Simulation summary

Task: estimate the PBEsol+D3(BJ) result for 6H-silicon carbide (+1% (10-10) biaxial strain, out-of-plane dimension fixed).
Answer: calculated smallest direct gap 2.993 eV
Experiment gives unstrained SiC (cubic, F-43m) a smallest direct gap of 6.0 eV (300 K).

Q: What does r2SCAN+rVV10 give for ScInW2O8 (No. 164)?
A: The calculated smallest direct gap is 4.102 eV.

Q: What does PBEsol0 give for Br (P21/c)?
A: The calculated smallest direct gap is 2.931 eV.

Q: What does HSE06 hybrid DFT give for NaInS2 (I-42d)?
A: The calculated smallest direct gap is 3.092 eV and the hole mass (harmonic mean over directions) is 0.727 m_e.